Calculated properties

PBEsol run on Co4FePt3 (I4/mmm) finished: net magnetic moment μ = 1.35 μ_B/atom
PBE run on Ge2SSe (R-3m) finished: shear modulus (VRH average) = 47.02 GPa, E_Hill = 112.1 GPa, elastic stiffness coefficient c11 = 119.5 GPa, elastic stiffness coefficient c12 = 24.74 GPa, elastic stiffness coefficient c13 = 38.13 GPa, elastic stiffness coefficient c33 = 105.2 GPa